Calculations on a zinc-on-titanium substitution (Zn(Ti)) in antiferrodistortive SrTiO3 (charge -1, spin 1/2, about C1 symmetry, nucleus: Sr with 12 O at 2.51 to 2.97 Å, 2.51 Å from the atom with the most spin) with r²SCAN on HSE06 geometries (remark: this charge is never the stable one; some of the distortion may be the host's own; the isotropic part lacks core polarization) yield a ⁸⁷Sr Fermi contact constant a of 4.84 MHz and a b(⁸⁷Sr) (hyperfine convention A∥ = a + 2b) of -0.29 MHz.